Computed values

C2/m SrBi2O4(100) on P42/nmc HfO2(100) was studied in r2SCAN+rVV10, where its ideal work of separation (W_sep) equals 0.948 J/m², its shortest interatomic distance across the interface equals 2.18 Å and its interface dipole potential step ΔV equals -1.27 eV. W(110) on top of Ta2C(01−11) was studied in r2SCAN+rVV10, where its separation work equals 4.88 J/m², its work of adhesion (capped at twice the metal surface energy) equals 4.88 J/m², its contact angle equals 75.6 deg and its interfacial distance equals 2.01 Å. a SrN6(113)/In2Ge2O7(010) stack was studied in r2SCAN+rVV10, where its ideal work of separation (W_sep) equals 1.13 J/m², its shortest interatomic distance across the interface equals 2.26 Å and its interface dipole potential step ΔV equals -0.961 eV. Within r2SCAN+rVV10, Fm-3m BaSe(100) on P63/mmc TlInS2(0001) is found to have an ideal work of separation (W_sep) of 0.247 J/m², a shortest interatomic distance across the interface of 3.52 Å and an interface dipole potential step ΔV of -0.216 eV. an Au(100)/MgB7(010) stack, coincidence cell 4 was studied in r2SCAN+rVV10 (remark: this method failed a lab check: work of separation), where its ideal work of separation (W_sep) equals 2.67 J/m². Within r2SCAN+rVV10, Fm-3m NdSb(100) on P63/mmc Hf(10-11), fit 4 is found to have an ideal work of separation (W_sep) of 2.08 J/m², a shortest interatomic distance across the interface of 2.88 Å and a contact potential difference Φ(NdSb) − Φ(Hf) of -0.0486 eV. a PbZrO3(001)/orthorhombic perovskite BaTiO3(010) stack was studied in r2SCAN+rVV10, where its ideal work of separation (W_sep) equals 1.21 J/m², its shortest interatomic distance across the interface equals 2.10 Å and its interface dipole potential step ΔV equals 0.837 eV. Within r2SCAN+rVV10, a GdScO3(001)/KMgF3(110) stack, coincidence cell 2 is found to have an ideal work of separation (W_sep) of 2.18 J/m², a shortest interatomic distance across the interface of 2.01 Å and an interface dipole potential step ΔV of 0.153 eV. Within r2SCAN+rVV10, I41/amd HfSiO4(100) on F-43m InP(110) is found to have an ideal work of separation (W_sep) of 0.944 J/m², a shortest interatomic distance across the interface of 2.24 Å and an interface dipole potential step ΔV of 0.265 eV. a Sr2Nb5O9(001)/CuAl(001) stack was studied in r2SCAN+rVV10, where its ideal work of separation (W_sep) equals 1.76 J/m², its shortest interatomic distance across the interface equals 2.05 Å and its contact potential difference Φ(Sr2Nb5O9) − Φ(CuAl) equals -1.87 eV. Within r2SCAN+rVV10, an YCuS2(100)/SnSe(100) (Pnma) stack, coincidence cell 2 is found to have an ideal work of separation (W_sep) of 0.369 J/m², a shortest interatomic distance across the interface of 2.69 Å and an interface dipole potential step ΔV of 0.512 eV. Pnma Sr2Si(100) on P42/mnm MgSb2O6(101) was studied in r2SCAN+rVV10, where its ideal work of separation (W_sep) equals 2.69 J/m², its shortest interatomic distance across the interface equals 2.37 Å and its interface dipole potential step ΔV equals -2.99 eV.